Calculated properties

Compound  Case  Method  Remark  Static dielectric tensor component ε_11 = ε_22 at constant strain (3 ∥ c)  low-frequency dielectric constant for E ∥ c, clamped cell
Al0.67Sc0.33N:As (wurtzite, 2.08% of anion sites substituted)  stress-free, one quasi-random Al32Sc16N47As cell  r2SCAN+rVV10  -  9.73  13.43
wurtzite ZnO with 25% Be on the cation sublattice  stress-free, one quasi-random Zn36Be12O48 cell  DFT-LDA  not checked against measurements  8.70  9.68